Calculated properties

We ran r2SCAN+rVV10 on the reaction Si-O + CH3OH → Si-OCH3 + H-O of one molecule with one Si-O bond in Si2N2O in non-crystalline form (for one representative 1.64 Å Si–O bond, attacked Si coordinated by 1 O and 3 N, leaving O by 2 Si, Si–O–Si angle 128°) (remark: a learned potential made the glass; the attacked bond doesn't fully break) and found that its ZPE correction to the barrier measured from the separated reactants (free gas and empty glass) is 0.05 eV.
When the reaction Si-H + NH3 → Si-NH2 + H2 of one molecule with one Si-H bond in hydrogenated a-Si containing 10 atomic percent hydrogen (represented by H12Si108) (one bond (d = 1.51 Å) picked for its low-lying product, attacked Si with 1 H and 3 Si neighbours, leaving H with 1 Si neighbours) is calculated with r2SCAN+rVV10 (remark: a learned potential made the glass; some cells of the glass have a lower form; the highest of 2 saddles), the ZPE correction to the barrier measured from the separated reactants (free gas and empty glass) is -0.07 eV.
We ran r2SCAN+rVV10 on the etch step (*N)2(*NH)SiF + HF(g) → (*N)(*NH)SiF2 + *NH (HF breaking the Si-N back bond (to *N)) on amorphous Si3N4 with 4.3 NH2 and 4.3 NH per nm² (at the Si that starts bonded to F at 1.61, N at 1.70, N at 1.78 and N at 1.82 Å, whose 1.78 Å bond breaks, 1.16 nm² cell) (remark: one patch of a glass that a learned potential made; one site of one small amorphous model; the surface is metastable, as it has a lower form) and found that its ZPE correction to the transition-state energy relative to the separated reactants is 0.04 eV.
When the reaction W-O + NH3 → W-NH2 + H-O of one molecule with one W-O bond in amorphous WO3 (at one 1.83 Å bond picked for a low product, with the attacked W bonded to 6 O, and the leaving O to 2 W at an angle of 112° to the bond) is calculated with r2SCAN+rVV10 (remark: a learned potential made the glass; other bonds change too; its cells are open ones, with large voids; the attacked bond doesn't fully break), the ZPE correction to the barrier measured from the separated reactants (free gas and empty glass) is -0.02 eV and the ZPE correction to ΔE_rxn (relative to the separated gas molecule and glass) is 0.09 eV.
We ran r2SCAN+rVV10 on the reaction Nb-O + HF → Nb-F + H-O of one molecule with one Nb-O bond in Nb2O5 in non-crystalline form (attack on Nb bonded to 6 O, cleaving one typical 2 Å bond to O that bridges 2 Nb at 163°) (remark: a learned potential made the glass; other bonds change too; the attacked bond doesn't fully break) and found that its ZPE correction to the barrier measured from the separated reactants (free gas and empty glass) is -0.02 eV and its ZPE correction to ΔE_rxn (relative to the separated gas molecule and glass) is 0.10 eV.
We ran r2SCAN+rVV10 on the reaction SiH2(g) + CH3* → CH2(SiH3)* (insertion in a surface bond) at a surface Si atom on otherwise H-covered 3C-SiC(001)-2×1 (a neighbouring Si bears H, 1.52 nm² cell) (remark: a structure isn't fully relaxed) and found that its zero-point energy correction to the transition-state energy relative to the separated reactants is 0.02 eV, its zero-point energy correction to the adsorption energy before reaction is 0.08 eV and its ZPE(product) − ZPE(separated reactants) is 0.11 eV.
We ran r2SCAN+rVV10 on the reaction Mg-O + H2 → Mg-H + H-O of one molecule with one Mg-O bond in MgSiO3 in non-crystalline form (reaction at one typical 1.99 Å bond, where the attacked Mg has 5 O ligands and the departing O binds 1 Si and 2 Mg at 121° and 145° to that bond) (remark: a learned potential made the glass; other bonds change too; the attacked bond doesn't fully break; a higher saddle may lie on the way) and found that its ZPE correction to the barrier measured from the separated reactants (free gas and empty glass) is 0.17 eV.
When the reaction Si-O + HCl → Si-Cl + H-O of one molecule with one Si-O bond in Si4O5N2 in non-crystalline form (for one representative 1.62 Å Si–O bond, attacked Si coordinated by 3 O and 1 N, leaving O by 2 Si, Si–O–Si angle 124°) is calculated with r2SCAN+rVV10 (remark: a learned potential made the glass; the attacked bond doesn't fully break), the ZPE correction to the barrier measured from the separated reactants (free gas and empty glass) is 0.11 eV and the ZPE correction to ΔE_rxn (relative to the separated gas molecule and glass) is 0.15 eV.